When a surface Zn atom (bonded to 4 O; 1.1 Å below the adsorbate-free surface's top heavy atom) beside the adsorbed product of the step OH* + tBuOH → OtBu* + H2O on hydroxylated wurtzite ZnO(0001), with 5.6 bridging OH per nm² (coverage 0.92 per nm²) is calculated with HSE06 ΔSCF on r²SCAN+rVV10 geometries (remark: the slab has an unscreened polarization field; the slab's own field lowers the top's lines by roughly 0.2 eV against the substrate's; the product may have lower forms), the core-level Zn 2p3/2 binding-energy shift (relative to the substrate's own line) is 0.57 eV.